When ordered Ti0.25Zr0.75 (Pmm2, no. 25) is calculated with hybrid DFT (HSE06) (remark: doubtful), the mean Fermi velocity is 4.236 10⁵ m/s.
We ran DFT (r2SCAN) on Ir2Cu2Ni (R-3m, no. 166) and found that its lattice constant a is 2.650 Å, its lattice constant c is 31.28 Å, its density is 14.93 g/cm³ and its mean distance to the nearest neighbour is 2.545 Å.
When ordered W0.25Mo0.75N (P3m1, no. 156) is calculated with hybrid DFT (HSE06), the bulk modulus is 297 GPa.
We ran rVV10 on ordered In0.5Ga0.5S0.75Se0.25 (Cm, no. 8) and found that its lowest optical phonon at the zone centre (negative if imaginary) is 50.85 cm⁻¹.